Simulation summary

| Formula | Symmetry | System | Theory | Remark | Result |
|---|---|---|---|---|---|
| monoclinic HgSbTeI (010) | Cm | t_film = 10.6 Å | PBEsol | - | specific surface energy 0.4 J/m² |
| VCl3 | P-31m | - | rVV10 | - | net magnetic moment μ 0.5 μB/atom |
| tetragonal RuNi2Cu2Al5 (110) | P4/mmm | t_film = 8.4 Å | r²SCAN | - | calculated energy gap 0.0 eV |
| trigonal LaLuO3 | P3m1 | - | r²SCAN | - | enthalpy of formation -3.7 eV per atom |
| orthorhombic TiBi2 (100) | Fddd | t_film = 4.3 Å | r²SCAN | - | electron work function 4.4 eV |
| rhombohedral ZnBi2MnO6 | R3 | point defect H_i^0, 30 atoms/cell | LDA | doubtful | calculated largest energy gap near the Fermi level 0.442 eV |
| rhombohedral Ga4BAs4Sb (11-20) | R3m | t_film = 7.9 Å | HISS | - | calculated minimum direct band gap 1.997 eV |
| monoclinic AuPS2 | Pm | freestanding sheet, 1-layer | HSE06+D3 | - | cleavage energy 0.3 J/m² |
| monoclinic Y2RhSi2 | C2/m | point defect Pt_Rh, site fraction 1/6 | WC | doubtful: it includes the strain energy of another functional's geometry | substitution energy E_sub -0.3 eV |
| pyrite-type ZnO2 (110) | - | t_film = 8.6 Å | LAK | doubtful: it includes the strain energy of another functional's geometry | specific surface energy 1.5 J/m² |
| monoclinic In2TeSe | Cm | freestanding sheet, 4-layer-thick film | HSE06+D3 | - | electron band mass 0.26 m0 |
| tetragonal La2Rh4CuSn3 | P-4m2 | point defect V_Sn^0 (4-fold site), 30 atoms/cell | HSE06 | - | D(E) averaged from about 0.4 eV below to about 0.4 eV above EF 0.390 states/eV per atom |